Within r²SCAN+rVV10, tetrakis(dimethylamido)hafnium adsorbed on a full inhibitor layer of ethanol (bound by EtOH → C2H5O* + ½ H2; 5.9 per nm²), less one molecule per cell, on bare Mo(110) (1.54 nm² cell) (remark: the reference layer relaxed to a lower form) is found to have a nearest-neighbour distance from the molecule's Hf to inhibitor H of 3.21 angstrom, a Δz of the precursor's Hf from the undisturbed layer's top heavy atom, positive above it of 3.3 angstrom and a net Bader charge of the adsorbed molecule of 0.02 e.

Within r²SCAN+rVV10, the reaction WF5* + H2 → WHF4* + HF on methylated a-SiO2 (SiOCH model, 2.8 Si-CH3/nm², 1.4 OH/nm²) after the reaction O-H* + WF6 → O-WF5* + HF (surface cell area 1.45 nm²) (remark: not checked against measurements; one patch of a glass that a learned potential made; the slab may have a lower form) is found to have an activation barrier from the adsorbed state of 1.73 eV, an ETS relative to the separated reactants of 1.65 eV, a ΔE_rxn (separated reactants → adsorbed products) of 1.26 eV, a reaction energy from the separated reactants to the separated products of 1.68 eV and a desorption energy of the gaseous by-product of 0.42 eV.